DFT results

isolated system of one neutral silicon atom and one neutral arsenic atom, pair potential normalized to the Coulomb repulsion of the bare nuclei, lowest electronic state obtained by scalar-relativistic r²SCAN (remark: not checked against measurements) → interatomic screening function at 0.2 Å separation 0.264, interatomic screening function at 0.25 Å separation 0.206, interatomic screening function at 0.3 Å separation 0.161, interatomic screening function at 0.35 Å separation 0.127, interatomic screening function at 0.4 Å separation 0.102, interatomic screening function at 0.45 Å separation 0.0837
isolated system of one neutral lithium atom and one neutral zinc atom, pair potential normalized to the Coulomb repulsion of the bare nuclei, lowest electronic state obtained by scalar-relativistic r²SCAN (remark: not checked against measurements) → interatomic screening function at 0.3 Å separation 0.174, interatomic screening function at 0.35 Å separation 0.138, interatomic screening function at 0.4 Å separation 0.113, interatomic screening function at 0.45 Å separation 0.0940, interatomic screening function at 0.5 Å separation 0.0789, interatomic screening function at 0.6 Å separation 0.0557